clean molybdenum (110) versus OH-terminated amorphous SiO<sub>2</sub> (4.1 OH/nm²), initial uptake of MoO2Br2 after the inhibitor bis(dimethylamino)dimethylsilane (100 Pa; a layer with a one-molecule gap in each cell wherever it stays), 10 Pa precursor partial pressure by transition-state theory on rev-vdW-DF2//r2SCAN+rVV10 (no better than guessing on published processes) (remark: this method missed its lab check on sticking probabilities; first steps on ideal surfaces, not a film's selectivity; one patch of a glass that a learned potential made; the slab has a lower form; this approach missed its lab check on selectivity; uptake on Mo(110) is rough) → log10 of the uptake rate on Mo(110) over that on SiO2 (250 °C) 6.5